Calculated properties

According to a mean-field microkinetic model on optB88-vdW//rev-vdW-DF2 (worse than guessing on published processes), thermal ALD of CoSi2 on Co/Si-terminated CoSi2(110) using the pulse sequence Co(acac)2/Si2Cl6/H2 (doses: 10 Pa for 2 s then 100 Pa for 10 s then 100 Pa for 10 s, with 5 s purges, acac: acetylacetonate) (remark: this model missed its lab check; the model has no sink for the precursor's carbon, so any that stays limits growth; some by-products' volatility is assumed; saturation is unsure, as dense layers rebuild the surface; no growth of CoSi2, with solid SiO2 favoured; that may be false, as this functional puts deposition too far uphill) has a net number of Co atoms deposited per unit area per cycle at 100 °C of 0.00 atoms/nm², a net number of Si atoms deposited per unit area per cycle at 100 °C of 0.00 atoms/nm², a net number of Co atoms deposited per unit area per cycle at 200 °C of 0.00 atoms/nm², a net number of Si atoms deposited per unit area per cycle at 200 °C of 0.011 atoms/nm², a net number of Co atoms deposited per unit area per cycle at 400 °C of 0.00 atoms/nm² and a net number of Si atoms deposited per unit area per cycle at 400 °C of 0.00 atoms/nm².